Calculated properties

Compound & Symmetry & Functional & Result \\
\hline
cesium sodium plutonium chloride (CsNa2PuCl6) & R3, #146 & r2SCAN+U & on-site magnetic moment m_Pu 4.72 Bohr magnetons \\
actinium neptunium oxide (Ac6NpO12) & R-3, #148 & r²SCAN & on-site magnetic moment m_Np 1.05 Bohr magnetons \\
C14H32B2MnO18 & P-1, #2 & r2SCAN+rVV10 & on-site magnetic moment m_Mn 4.23 Bohr magnetons \\
rubidium calcium plutonium bromide (RbCaPuBr6) & P-31c, #163 & r2SCAN+rVV10 & on-site magnetic moment m_Pu 4.80 Bohr magnetons \\